Calculated properties

RuHF4* + H* → RuF4* + H2* on Ru(0001) | rev-vdW-DF2 (remark: a much lower path may exist; DFT didn't follow the whole path) | r(Ru···H) of the scissile bond in the transition structure: 1.70 Å | d(H–H) at the saddle point for the bond being formed: 2.66 Å | TS imaginary mode frequency with a frozen slab (absolute value): 550 1/cm | net Bader charge of the adsorbate at the transition state: -1.52 e | ZPE correction to the forward barrier: 0.03 eV